crystal & system & method & remark & result \\
\hline
low-density a-InGaZnO$_{4}$ (ρ = 5.24 g/cm³) & O atom (bonded to 2 In and 1 Ga; 2.58 Å from the defect) at interstitial H (charge -1; as H on metal; nearest metals Ga at 1.6 Å, In at 2.0 Å, Ga at 2.9 Å, Ga at 3.1 Å and Ga at 3.1 Å) & LAK on r²SCAN geometries & such values missed their lab check; a learned potential made the glass; usually not the lowest form at this charge & NQCC C_Q for ¹⁷O 5.02 MHz \\
amorphous In-Ga-Zn oxide (In:Ga:Zn = 1:4:1) & O atom (bonded to 2 Ga and 1 Zn; 2.45 Å from the defect) at an O vacancy (charge 0; the missing O was bonded to 3 Ga; nearest metals Ga at 1.4 Å, Ga at 1.6 Å, Ga at 2.1 Å, Ga at 2.8 Å and Ga at 3.4 Å) & r2SCAN meta-GGA & such values missed their lab check; a learned potential made the glass & NQCC C_Q for ¹⁷O 5.03 MHz; EFG tensor asymmetry 0.42 \\
non-crystalline In–Ga–Zn oxide with [In]:[Ga]:[Zn] = 1:3:2 & O atom (bonded to 3 Ga at 1.86 to 2.04 Å), pristine, quenched model 7 & r²SCAN with semicore states & such values missed their lab check; a learned potential made the glass & NQCC C_Q for ¹⁷O 6.34 MHz \\
amorphous indium-gallium oxide (3:1 In:Ga) & O atom (bonded to 4 In; 3.51 Å from the defect) at interstitial H (charge -1; as a hydroxyl; nearest metals In at 2.6 Å, In at 2.7 Å, In at 2.8 Å, In at 2.9 Å and In at 3.1 Å) & r2SCAN meta-GGA & such values missed their lab check; a learned potential made the glass; it may ionize in a larger cell; metals trap two of the electrons, and in HSE06 such forms are almost never as stable as charge +1; the sign means little, as η is near 1 & NQCC C_Q for ¹⁷O -2.09 MHz; EFG tensor asymmetry 0.97 \\
non-crystalline In–Ga–Zn oxide with [In]:[Ga]:[Zn] = 2:2:1 & O atom (bonded to 3 Ga at 1.85 to 1.99 Å) (the lower in coupling of 2 such), pristine, quenched model 7 & HSE06 on r²SCAN geometries & such values missed their lab check; a learned potential made the glass & NQCC C_Q for ¹⁷O 4.51 MHz \\
amorphous indium-zinc oxide (1:1 In:Zn) & O atom (bonded to 1 In and 3 Zn; 3.26 Å from the defect) at interstitial H (charge +1; as a hydroxyl; nearest metals Zn at 2.4 Å, In at 2.5 Å, Zn at 2.6 Å, In at 2.7 Å and Zn at 2.7 Å) & LAK on r²SCAN geometries & such values missed their lab check; a learned potential made the glass; includes a lasting rearrangement of the glass & NQCC C_Q for ¹⁷O 1.84 MHz \\
amorphous indium-zinc oxide (1:3 In:Zn) & O atom (bonded to 1 In and 3 Zn; 2.70 Å from the defect) at interstitial H (charge -1; as a hydroxyl; nearest metals Zn at 2.0 Å, Zn at 2.2 Å, Zn at 2.6 Å, In at 2.6 Å and Zn at 2.7 Å) & HSE06 on r²SCAN geometries & such values missed their lab check; a learned potential made the glass; it may ionize in a larger cell; metals trap two of the electrons, and in HSE06 such forms are almost never as stable as charge +1 & NQCC C_Q for ¹⁷O 1.67 MHz \\
non-crystalline In–Ga–Zn oxide with [In]:[Ga]:[Zn] = 10:1:1 & O atom (bonded to 4 In at 2.15 to 2.26 Å), pristine, quenched model 1 & r2SCAN meta-GGA & such values missed their lab check; a learned potential made the glass & NQCC C_Q for ¹⁷O 1.81 MHz; EFG tensor asymmetry 0.58 \\
non-crystalline In–Ga–Zn oxide with [In]:[Ga]:[Zn] = 4:1:1 & O atom (bonded to 2 In and 2 Zn; 3.74 Å from the defect) at an O vacancy holding two H (charge 0; as two H on metals; the missing O was bonded to 4 In; nearest metals In at 2.2 Å, In at 2.2 Å, In at 2.2 Å, In at 2.3 Å and In at 3.7 Å) & HSE06 on r²SCAN geometries & such values missed their lab check; a learned potential made the glass; includes a lasting rearrangement of the glass & NQCC C_Q for ¹⁷O 2.61 MHz \\
amorphous Ga-Zn oxide (Ga:Zn = 1:5) & O atom (bonded to 1 Ga and 3 Zn at 1.85 to 2.07 Å), defect-free, quenched sample 2 & r²SCAN with semicore states & such values missed their lab check; a learned potential made the glass & NQCC C_Q for ¹⁷O -3.38 MHz \\
amorphous In-Ga-Zn oxide (In:Ga:Zn = 2:1:2) & O atom (neighbours Zn at 1.91 Å (which has 4 O), Zn at 1.99 Å (3 O), In at 2.10 Å (6 O), Zn at 2.13 Å (5 O); 2.97 Å from the defect) at interstitial H (charge -1; as H on metal; nearest metals Zn at 1.6 Å, Zn at 1.7 Å, Ga at 2.8 Å, Zn at 3.3 Å and Ga at 3.3 Å) & LAK on r²SCAN geometries & such values missed their lab check; a learned potential made the glass; usually not the lowest form at this charge & NQCC C_Q for ¹⁷O -2.24 MHz; EFG tensor asymmetry 0.59 \\
amorphous indium-gallium oxide (2:1 In:Ga) & O atom (bonded to 3 In and 1 Ga; 3.04 Å from the defect) at an O vacancy (charge +2; the missing O was bonded to 1 In and 2 Ga; nearest metals Ga at 2.1 Å, In at 2.4 Å, Ga at 2.6 Å, In at 3.3 Å and In at 3.3 Å) & HSE06 on r²SCAN geometries & such values missed their lab check; a learned potential made the glass; the sign means little, as η is near 1 & NQCC C_Q for ¹⁷O -2.39 MHz \\
amorphous-phase Ga$_{2}$O$_{3}$ & O atom (neighbours Ga at 1.83 Å (which has 4 O), Ga at 1.84 Å (4 O), Ga at 1.86 Å (4 O); 2.45 Å from the defect) at an O vacancy holding one H (charge +1; as H on metal; the missing O was bonded to 3 Ga; nearest metals Ga at 1.8 Å, Ga at 1.8 Å, Ga at 2.6 Å, Ga at 3.1 Å and Ga at 3.4 Å) & LAK on r²SCAN geometries & such values missed their lab check; a learned potential made the glass & NQCC C_Q for ¹⁷O 5.67 MHz; EFG tensor asymmetry 0.52 \\
amorphous In-Ga-Zn oxide (In:Ga:Zn = 5:1:6) & O atom (bonded to 3 In and 1 Zn; to 2 In and 2 Zn without the defect; 3.80 Å from the defect) at interstitial H (charge -1; as a hydroxyl; nearest metals Zn at 2.4 Å, In at 2.6 Å, In at 2.8 Å, In at 2.9 Å and In at 3.1 Å) & LAK on r²SCAN geometries & such values missed their lab check; a learned potential made the glass; metals trap two of the electrons, and in HSE06 such forms are almost never as stable as charge +1; includes a lasting rearrangement of the glass & NQCC C_Q for ¹⁷O 3.21 MHz \\
non-crystalline In–Ga–Zn oxide with [In]:[Ga]:[Zn] = 1:2:1 & O atom (bonded to 3 Ga; 2.95 Å from the defect) at an O vacancy (charge +2; the missing O was bonded to 2 Ga and 1 Zn; nearest metals Zn at 2.1 Å, Ga at 2.7 Å, Ga at 2.9 Å, Ga at 3.3 Å and Ga at 3.3 Å) & r2SCAN meta-GGA & such values missed their lab check; a learned potential made the glass; includes a lasting rearrangement of the glass & NQCC C_Q for ¹⁷O 5.85 MHz; EFG tensor asymmetry 0.57 \\
amorphous indium-zinc oxide (5:1 In:Zn) & O atom (bonded to 1 In and 3 Zn; 3.57 Å from the defect) at an O vacancy holding one H (charge +1; as H on metal; the missing O was bonded to 1 In and 2 Zn; nearest metals In at 1.8 Å, Zn at 2.1 Å, Zn at 2.7 Å, In at 3.6 Å and In at 3.6 Å) & r2SCAN meta-GGA & such values missed their lab check; a learned potential made the glass & NQCC C_Q for ¹⁷O -2.87 MHz; EFG tensor asymmetry 0.37 \\
amorphous In-Ga-Zn oxide (In:Ga:Zn = 4:2:3) & O atom (bonded to 2 In and 1 Zn; 2.98 Å from the defect) at an O vacancy holding one H (charge +1; as H on metal; the missing O was bonded to 3 In; nearest metals In at 2.1 Å, In at 2.2 Å, In at 2.4 Å, In at 3.1 Å and In at 3.2 Å) & LAK on r²SCAN geometries & such values missed their lab check; a learned potential made the glass & NQCC C_Q for ¹⁷O 4.91 MHz \\
non-crystalline In–Ga–Zn oxide with [In]:[Ga]:[Zn] = 5:1:3 & O atom (bonded to 3 In and 1 Zn at 2.03 to 2.27 Å), pristine, quenched model 2 & r2SCAN meta-GGA & such values missed their lab check; a learned potential made the glass & NQCC C_Q for ¹⁷O 3.81 MHz; EFG tensor asymmetry 0.24 \\
amorphous-phase In$_{2}$O$_{3}$ & O atom (bonded to 4 In; 3.40 Å from the defect) at interstitial H (charge -1; as a hydroxyl; nearest metals In at 2.6 Å, In at 2.6 Å, In at 2.8 Å, In at 2.9 Å and In at 3.0 Å) & r2SCAN meta-GGA & such values missed their lab check; a learned potential made the glass; it may ionize in a larger cell; metals trap two of the electrons, and in HSE06 such forms are almost never as stable as charge +1; includes a lasting rearrangement of the glass & NQCC C_Q for ¹⁷O 2.66 MHz; EFG tensor asymmetry 0.78 \\
amorphous In-Ga-Zn oxide (In:Ga:Zn = 2:3:1) & O atom (bonded to 1 In and 2 Ga; 2.64 Å from the defect) at an O vacancy holding one H (charge -1; as H on metal; the missing O was bonded to 2 In and 1 Ga; nearest metals Ga at 1.8 Å, In at 2.2 Å, In at 2.2 Å, Ga at 3.4 Å and In at 3.5 Å) & LAK on r²SCAN geometries & such values missed their lab check; a learned potential made the glass; it may ionize in a larger cell; metals trap two of the electrons, and in HSE06 such forms are almost never as stable as charge +1; includes a lasting rearrangement of the glass & NQCC C_Q for ¹⁷O 4.81 MHz \\
amorphous In-Ga oxide (In:Ga = 1:1) & O atom (bonded to 2 In and 2 Ga at 1.83 to 2.17 Å), defect-free, quenched sample 2 & r2SCAN meta-GGA & such values missed their lab check; a learned potential made the glass & NQCC C_Q for ¹⁷O 2.30 MHz; EFG tensor asymmetry 0.89 \\
amorphous In-Ga-Zn oxide (In:Ga:Zn = 2:1:1) & O atom (bonded to 3 Ga at 1.87 to 1.93 Å), defect-free, quenched sample 3 & LAK on r²SCAN geometries & such values missed their lab check; a learned potential made the glass & NQCC C_Q for ¹⁷O 3.92 MHz \\
amorphous gallium-zinc oxide (1:2 Ga:Zn) & O atom (bonded to 2 Ga and 1 Zn at 1.83 to 1.96 Å), pristine, quenched model 2 & r²SCAN with semicore states & such values missed their lab check; a learned potential made the glass & NQCC C_Q for ¹⁷O 5.83 MHz \\
amorphous gallium-zinc oxide (5:1 Ga:Zn) & O atom (bonded to 3 Ga at 1.86 to 1.90 Å) (the 3rd highest in coupling of 3 such), pristine, quenched model 2 & HSE06 on r²SCAN geometries & such values missed their lab check; a learned potential made the glass & NQCC C_Q for ¹⁷O 4.77 MHz \\